Computed values

stepped silicon (001)-(2×1) surface, rebonded SB edge structure, all other surface sites capped by H, reaction Ge2H6(g) → GeH3* + GeH3* (dissociative adsorption) at the two atoms of the upper terrace's last dimer (bare Si and bare Si), slab model with a 4.73 nm² lateral cell | transition-state theory on r2SCAN+rVV10 (remark: this method missed its lab check on barriers) | lg(r/s⁻¹) per free surface site, gas → TS, 1 Torr, 400 °C 0.2 | lg(r/s⁻¹) per free surface site, gas → TS, 1 Torr, 600 °C 0.5 | lg(r/s⁻¹) per free surface site, gas → TS, 1 Torr, 800 °C 0.8 | lg(r/s⁻¹) per free surface site, gas → TS, 1 Torr, 1000 °C 1.0 | log10 k_ads→TS (k in s⁻¹) at 400 °C 9.0 | log10 k_ads→TS (k in s⁻¹) at 600 °C 9.7
amorphous In-Zn-O with In:Zn = 1:3, H atom (of a hydroxyl; nearest O at 1.007 and 1.59 Å; its O has Zn at 1.96 Å (which has 4 O), Zn at 2.06 Å (4 O), In at 2.27 Å (6 O)) at interstitial H (charge -1; as a hydroxyl; nearest metals In at 2.3 Å, Zn at 2.4 Å, Zn at 2.6 Å, In at 2.7 Å and Zn at 2.7 Å) | HSE06 on r2SCAN geometries (remark: such values missed their lab check, which had only other elements; a learned potential made the glass; it may ionize in a larger cell; metals trap two of the electrons, and in HSE06 such forms are almost never as stable as charge +1) | ²H quadrupole coupling constant C_Q 0.177 MHz | EFG tensor asymmetry 0.06
GaAs (F-43m), periodically ordered alloy containing 1 P_As per 4 As lattice sites, charge-neutral Ga4As3P cell with P-43m symmetry, sheared on the (111) plane in the [11-2] direction, remaining stresses relaxed to zero | HSE06 on r2SCAN geometries (remark: on a coarse k-mesh that may miss the band edges) | band gap at the r2SCAN peak stress (highest occupied to lowest unoccupied level, zero if the solute adds carriers) 0.00 eV
monoclinic ZrO2, space group P21/c, doped with strontium (3.12% of cation sites) and containing 1.56% compensating oxygen vacancies, film constrained in plane to the (111) net of the polar phase, biaxially strained by +3%, own lowest-energy orientation, alloy modeled by one Zr31SrO63 SQS | HSE06 on r2SCAN+rVV10 geometries (remark: not checked against measurements) | computed band gap Eg (counting any defect levels) 5.1 eV
hydrogenated amorphous silicon carbide (SiC:H) with 42% H (modelled as Si40C44H60), reaction Si-CH3 + H2 → Si-H + CH4 of one molecule with one Si-CH3 bond, at one 1.88 Å bond picked as typical, with the attacked Si bonded to 4 C, and the leaving C to 3 H and 1 Si at angles of 106°, 108° and 120° to the bond | r2SCAN+rVV10 (remark: not checked against measurements; the glass is a bond-switching model) | ΔE(free molecule + empty glass → pre-reaction complex) 0.13 eV
B_i at the Σ9(114)[1-10] STGB in bcc W, 1 B per 0.21 nm² of GB, tension ⊥ GB, 0 K, fixed lateral cell, 34-site bicrystal, min. lateral size 4.5 Å, GB–GB distance 13 Å | PBEsol (remark: not checked against measurements) | change in ideal tensile strength relative to the clean grain boundary 31.8 %
Co(TMEDA)Cl2* conversion to Co(TMEDA)Cl* by reaction with Al(C2H5)3* (by-product Al(C2H5)3Cl*) on the Al/Co-terminated CoAl(110) slab, tmeda: tetramethylethylenediamine | rev-vdW-DF2 (remark: this method missed its lab check; only an estimate, as no saddle converged) | ETS − EIS, with the reactants adsorbed separately as the initial state 1.05 eV
SnS-structured monolayer SnSe, uniaxial strain ε = +2% (armchair), other in-plane axis fixed, optimized from a polar initial guess | PBEsol (remark: not checked against measurements) | VB edge position relative to E_vac on the upper side -4.265 eV | conduction band edge with respect to the vacuum level above the slab -3.576 eV
adlayer of Cp on Si-terminated tetragonal WSi2(112), slab area 1.24 × 10⁻¹⁴ cm² per cell | rev-vdW-DF2 (remark: not checked against measurements; the surface itself rearranges; a forced packing, past saturation) | mean energy of formation per adsorbate from CH4(g) and H2(g) at 5.6 per nm² 5.82 eV | mean energy of formation per adsorbate from CH4(g) and H2(g) at 6.4 per nm² 6.35 eV
gas-phase reaction CoCp2 + Si(NH2)4 → Co(NHSi(NH2)3)Cp + CpH, second reactant: a molecular model of an amino group; surface modeled: silicon nitride | PW6B95-D3(BJ)//ωB97X-D3(BJ) (remark: not checked against measurements; another of the model's groups binds in the highest saddle, which may lie too low) | enthalpy of activation at 298 K relative to the separated reactants on the quartet path 95.6 kJ mol⁻¹
gas-phase dissociative electron attachment e⁻ + GeMeI2 → GeMeI + I⁻ | ωB97M-V//ωB97X-D3(BJ) (remark: not checked against measurements) | 0 K thermochemical threshold energy -1.58 eV
oxygen-deficient antipolar Pbca ZrO2 with cation fractions of 3.12% Al and 3.12% Sc compensated by vacancies at 1.56% of the oxygen positions, relaxed lattice parameters and positions (zero stress), one Zr30AlScO63 SQS, no configurational averaging | LDA (remark: not checked against measurements) | total energy relative to the ferroelectric orthorhombic phase (Pca21) -7.9 meV per formula unit
hydrogen-passivated germanium (110) surface outside the reaction site, reaction CH3* + H* → CH4(g) (recombinative desorption) at two bonded surface atoms (Ge-CH3 and Ge-H), slab model with a 1.36 nm² lateral cell | HSE06-D3(BJ)//r2SCAN+rVV10 with a CCSD(T) cluster correction (remark: not checked against measurements; the surface rearranged as it relaxed) | reaction energy to the separated products 1.07 eV | surface reaction energy excluding product desorption 0.89 eV | E_des of the gaseous product 0.18 eV
W(CO)6 adsorbed on hydroxylated α-cristobalite SiO2(101) with 4.9 single Si–OH groups per nm², not dissociated, surface concentration 0.61E14 cm-2 | HSE06-D3//r2SCAN+rVV10 (remark: the same calculation in r2SCAN+rVV10 missed its lab check) | adsorption energy (negative if bound) -0.63 eV
epsilon1-Cu3Ge (Pmmn), (001)-oriented top face, current lying in the (001) plane and normal to [100], single-crystalline, specularity p = 0, a axis shorter than b | r2SCAN + a Boltzmann size-effect model (remark: not checked against measurements; its bulk resistivity comes from a calculation that missed its lab check) | resistivity of a 5 nm wide square wire at 295 K 24.0 micro-ohm cm | resistivity of a 10 nm wide square wire at 295 K 15.8 micro-ohm cm | resistivity of a 20 nm wide square wire at 295 K 11.6 micro-ohm cm
Ce-doped polar orthorhombic HfO2 (Pca2₁) with Ce on 12.5% of cation sites, stress-free cell, one SQS of composition Hf28Ce4O64, uniform +P to -P reversal, polar ↔ spacer layers | LDA (remark: not checked against measurements) | energy of the switched state relative to the initial state, with the dopant sites unchanged 6.1 meV per formula unit | switched charge density along c divided by two (Ps) 50.7 μC/cm²